cubic diamond (carbon), substitutional germanium impurity adjacent to a substitutional boron impurity, charge 0, spin 1/2, about C3v symmetry, nucleus: C with 4 C at 1.52 to 1.55 Å, 5.35 Å from the atom with the most spin, mean of 3 alike / HSE / isotropic ¹³C hyperfine coupling constant 3.39 MHz / dipolar part of the ¹³C hyperfine interaction, (A∥ − A_iso)/2 0.98 MHz / local spin population from Voronoi analysis 0.006 electrons / s-orbital spin population in the atom's PAW sphere 0.001 electrons / spin-up minus spin-down p occupation in the atom's PAW sphere 0.004 electrons
4H-silicon carbide, chlorine substitutional on carbon adjacent to a beryllium substitutional on silicon, 4H polytype, charge 0, spin 1/2, on the hexagonal site of C and the quasi-cubic site of Si, about C1 symmetry, nucleus: C with 4 Si at 1.83 to 1.90 Å, 1.83 Å from the atom with the most spin, the higher in isotropic coupling's size of 2 such / r2SCAN on HSE06 geometries (remark: in a test radical the isotropic part was over 25% off the all-electron value) / isotropic ¹³C hyperfine coupling constant 29.4 MHz / dipolar part of the ¹³C hyperfine interaction, (A∥ − A_iso)/2 2.19 MHz